HSE gives a Cl atom occupying an O lattice site neighboring a La atom occupying an Al lattice site in sapphire (aluminium oxide) (ground-state structure at each charge state q) (remark: not checked against measurements) a lowest eigenvalue of the elastic dipole tensor in charge state +1, with the Fermi level at the VBM (positive for lattice expansion) of 35.9 eV, an intermediate principal value of the elastic dipole tensor (positive = expansive) for charge state +1, Fermi level at the VBM of 48.7 eV and a largest elastic dipole eigenvalue at charge +1, Fermi energy at the valence-band maximum (positive if the lattice expands) of 54.0 eV.

LAK on r²SCAN geometries gives an O atom (neighbours In at 2.11 Å (which has 5 O), In at 2.14 Å (5 O), In at 2.25 Å (5 O), In at 2.55 Å (5 O); 2.35 Å from the defect) at an O vacancy (charge +2; the missing O was bonded to 3 In; nearest metals In at 2.2 Å, In at 2.3 Å, In at 2.4 Å, Ga at 3.6 Å and Ga at 3.8 Å) in amorphous In-Ga oxide (In:Ga = 3:1) (remark: such values missed their lab check; a learned potential made the glass; includes a lasting rearrangement of the glass) a C_Q (e²qQ/h) of ¹⁷O of 3.96 MHz and a η$_{Q}$ of 0.63.

LAK ΔSCF on r²SCAN geometries gives an O atom (neighbours In at 2.03 Å (which has 4 O), In at 2.05 Å (4 O), In at 2.17 Å (6 O); 2.59 Å from the defect) at an O vacancy (charge +2; the missing O was bonded to 4 In; nearest metals In at 2.4 Å, In at 2.5 Å, In at 2.5 Å, In at 2.7 Å and Zn at 3.5 Å) in amorphous In-Zn oxide (In:Zn = 2:1) (remark: not checked against measurements; a learned potential made the glass; without the cell's charged background, about 0.2 eV higher per unit of positive charge) an E$_{B}$(O 1s) − ⟨E$_{B}$(O 1s, defect-free film)⟩ of 0.27 eV.

ωB97M-V//ωB97X-D3(BJ) gives the gas-phase formation of HfHCl$_{3}$ and GeH$_{3}$Cl from HfCl$_{4}$ and GeH$_{4}$ via ligand exchange (remark: not checked against measurements) an enthalpic barrier at 298 K from infinitely separated reactants along the singlet reaction path of 141.4 kJ mol⁻¹.